Simulation summary

Formula	Symmetry	System	Functional	Remark	Result
Rb2MnF5	P4/mmm	Ni substituting for Mn, 1 in 4	PBEsol+U	doubtful: the moment doesn't fit the electron count, so bands are partly filled on this k-mesh	net spin magnetisation per cell 2.487 Bohr magnetons; largest atomic spin magnetic moment 3.699 Bohr magnetons
KVCl<sub>6</sub> (potassium vanadium chloride)	F-43m	substitutional Mo on the vanadium site (Mo<sub>V</sub>), 1-in-4 replacement	HLE17	-	net spin magnetisation per cell 1 Bohr magnetons; largest atomic spin magnetic moment 0.863 Bohr magnetons
WAlO4	C2/m	P substituting for O (site 1 of 3), 12.5% P	optB86b-vdW	-	net spin magnetisation per cell 0.958 Bohr magnetons; largest atomic spin magnetic moment 0.286 Bohr magnetons
InGa<sub>2</sub>Al<sub>3</sub>P<sub>6</sub> (indium gallium aluminum phosphide)	P3m1	neutral Ga-site vacancy (V<sub>Ga</sub>) (site 2 of 2), 48 atoms per supercell	r²SCAN	doubtful: the moment doesn't fit the electron count, so bands are partly filled on this k-mesh	net spin magnetisation per cell 1.222 Bohr magnetons; largest atomic spin magnetic moment 0.396 Bohr magnetons
CsH (cesium hydride)	P6<sub>3</sub>/mmc	neutral H-site vacancy (V<sub>H</sub>), 36 atoms per supercell	LDA	doubtful: the moment doesn't fit the electron count, so bands are partly filled on this k-mesh	net spin magnetisation per cell 0.867 Bohr magnetons; largest atomic spin magnetic moment 0.090 Bohr magnetons
Br<sub>3</sub>NbTe	P2/c	substitutional As on the Te site (As<sub>Te</sub>), 1-in-8 replacement	r²SCAN+D3(BJ)	-	net spin magnetisation per cell 1 Bohr magnetons; largest atomic spin magnetic moment 0.361 Bohr magnetons
Y<sub>3</sub>RuI<sub>3</sub> (yttrium ruthenium iodide)	P2<sub>1</sub>/m	substitutional Ta on the Y site (Ta<sub>Y</sub>) (12-fold site), 1-in-12 replacement	B3LYP	doubtful: the moment doesn't fit the electron count, so bands are partly filled on this k-mesh	net spin magnetisation per cell 1 Bohr magnetons; largest atomic spin magnetic moment 0.636 Bohr magnetons
huanzalaite (MgO<sub>4</sub>W)	-	substitutional Cu on the Mg site (Cu<sub>Mg</sub>), 25% Cu doping	PBEsol+SOC	-	net spin magnetisation per cell 0.996 Bohr magnetons; largest atomic spin magnetic moment 0.611 Bohr magnetons; maximum absolute local orbital moment 0.119 Bohr magnetons
Al7P2As3Sb2	R3m	neutral Al vacancy (site 4 of 7), 56-atom cell	r²SCAN+D3(BJ)	doubtful: the moment doesn't fit the electron count, so bands are partly filled on this k-mesh	net spin magnetisation per cell 1.518 Bohr magnetons; largest atomic spin magnetic moment 0.227 Bohr magnetons
rock-salt CaO	Fm-3m	In substituting for Ca, 1 in 27	TASK	-	net spin magnetisation per cell 1 Bohr magnetons; largest atomic spin magnetic moment 0.296 Bohr magnetons
Mg8SiGe3	Pm-3m	neutral Ge vacancy, 24-atom cell	GGA-PBEsol	doubtful: the moment doesn't fit the electron count, so bands are partly filled on this k-mesh	net spin magnetisation per cell 0.888 Bohr magnetons; largest atomic spin magnetic moment 0.014 Bohr magnetons
BFKO<sub>4</sub>P	Cc	neutral P-site vacancy (V<sub>P</sub>), 48 atoms per supercell	GGA-PBEsol	-	net spin magnetisation per cell 1 Bohr magnetons; largest atomic spin magnetic moment 0.404 Bohr magnetons
CdGa<sub>5</sub>Al<sub>5</sub>O<sub>16</sub> (cadmium gallium aluminum oxide)	Cm	neutral Ga-site vacancy (V<sub>Ga</sub>) (site 1 of 4), 27 atoms per supercell	vdW-DF-cx	-	net spin magnetisation per cell 3.001 Bohr magnetons; largest atomic spin magnetic moment 0.462 Bohr magnetons
triclinic CaGe<sub>2</sub>O<sub>5</sub>	-	substitutional Re on the Ge site (Re<sub>Ge</sub>) (site 1 of 3), 1-in-8 replacement	r²SCAN	-	net spin magnetisation per cell 3 Bohr magnetons
NaCoNi2O6	C2/m	Cl substituting for O (site 1 of 2), 1 in 30	SOGGA	-	net spin magnetisation per cell 0.997 Bohr magnetons; largest atomic spin magnetic moment 0.622 Bohr magnetons
BiFO<sub>2</sub>Pb	P2<sub>1</sub>/m	neutral F-site vacancy (V<sub>F</sub>), 30 atoms per supercell	AK13	-	net spin magnetisation per cell 1 Bohr magnetons; largest atomic spin magnetic moment 0.077 Bohr magnetons
C<sub>2</sub>NaO<sub>2</sub>	P2<sub>1</sub>/c	substitutional N on the O site (N<sub>O</sub>) (4-fold site), 6.25% N doping	GGA-PBEsol	-	net spin magnetisation per cell 1 Bohr magnetons; largest atomic spin magnetic moment 0.243 Bohr magnetons
SrRuCoO6	P312	neutral F interstitial, 27-atom cell	GGA-PBEsol	-	net spin magnetisation per cell 2.001 Bohr magnetons; largest atomic spin magnetic moment 0.556 Bohr magnetons
CsTlZn<sub>2</sub>Sb<sub>2</sub> (cesium thallium zinc antimonide)	P-3m1	neutral antisite Zn on the Sb sublattice (Zn<sub>Sb</sub>), 24 atoms per supercell	SCAN+rVV10	doubtful: the moment doesn't fit the electron count, so bands are partly filled on this k-mesh	net spin magnetisation per cell 0.889 Bohr magnetons; largest atomic spin magnetic moment 0.069 Bohr magnetons
TiGaF5	C2/c	neutral F vacancy (site 3 of 3), 28-atom cell	GGA-PBEsol	-	net spin magnetisation per cell 1 Bohr magnetons; largest atomic spin magnetic moment 0.253 Bohr magnetons
Ba<sub>2</sub>In<sub>2</sub>O<sub>5</sub> (barium indium oxide)	Pmm2	substitutional Cd on the In site (Cd<sub>In</sub>) (6-fold site), 12.5% Cd doping	r²SCAN	doubtful	net spin magnetisation per cell 0.111 Bohr magnetons; largest atomic spin magnetic moment 0.017 Bohr magnetons
CaLa<sub>2</sub>SnO<sub>6</sub> (calcium lanthanum tin oxide)	R-3	substitutional Ta on the Sn site (Ta<sub>Sn</sub>), 1-in-4 replacement	AM05	-	net spin magnetisation per cell 1 Bohr magnetons; largest atomic spin magnetic moment 0.435 Bohr magnetons
SrPdBi<sub>2</sub>O<sub>6</sub> (strontium palladium bismuth oxide)	R3	substitutional Te on the Bi site (Te<sub>Bi</sub>) (site 2 of 2), 1-in-8 replacement	SCAN+rVV10	-	net spin magnetisation per cell 1 Bohr magnetons; largest atomic spin magnetic moment 0.714 Bohr magnetons
NiBi2F8	-	Sn substituting for Bi in a sheet, 1 in 6	GGA-PBEsol	not the ground state	net spin magnetisation per cell 7 Bohr magnetons; largest atomic spin magnetic moment 1.678 Bohr magnetons